{"compound": "ZnSe(111)A [F-43m] on InSe(0001) [R3m]", "method": "r2SCAN+rVV10 with HSE06 band edges", "VBO (ZnSe relative to InSe) [eV]": 0.65, "CBO (ZnSe relative to InSe) [eV]": 1.87}
{"compound": "BaSrTi2O6(110) [I4mm] [perovskite (100)] on Cs2O(10-14) [R-3m]", "method": "r2SCAN+rVV10 with HSE06 band edges", "VBO (BaSrTi2O6 relative to Cs2O) [eV]": -1.11, "CBO (BaSrTi2O6 relative to Cs2O) [eV]": -0.07}
{"compound": "Se(10-10) [P3121] on LiNbO2(0001) [P63/mmc]", "method": "r2SCAN+rVV10 with HSE06 band edges", "VBO (Se relative to LiNbO2) [eV]": -0.78, "CBO (Se relative to LiNbO2) [eV]": -1.57}
{"compound": "Ba2HfS4(001) [I4/mmm] on K2Te(111) [Fm-3m]", "method": "r2SCAN+rVV10 with HSE06 band edges", "VBO (Ba2HfS4 relative to K2Te) [eV]": 0.02, "CBO (Ba2HfS4 relative to K2Te) [eV]": -1.14}
{"compound": "ZnGa2O4(100) [Fd-3m] on SrZrO3(010) [Pnma]", "method": "r2SCAN+rVV10 with HSE06 band edges", "VBO (ZnGa2O4 relative to SrZrO3) [eV]": -1.21, "CBO (ZnGa2O4 relative to SrZrO3) [eV]": -2.10}
{"compound": "YF3(010) [Pnma] on SrZrO3(100) [Pm-3m]", "method": "r2SCAN+rVV10 with HSE06 band edges", "VBO (YF3 relative to SrZrO3) [eV]": -3.31, "CBO (YF3 relative to SrZrO3) [eV]": 2.16}
{"compound": "I-42d CuAlSe2(110) on P-4m2 AlGaAs2(100) [zincblende (110)]", "method": "r2SCAN+rVV10", "remark": "not checked against measurements", "VBO (CuAlSe2 relative to AlGaAs2) [eV]": -0.07, "CBO (CuAlSe2 relative to AlGaAs2) [eV]": 0.08}
{"compound": "CuAlTe2(110) [I-42d] on CdSnAs2(110) [I-42d]", "method": "r2SCAN+rVV10", "remark": "not checked against measurements", "VBO (CuAlTe2 relative to CdSnAs2) [eV]": 0.20, "CBO (CuAlTe2 relative to CdSnAs2) [eV]": 1.76}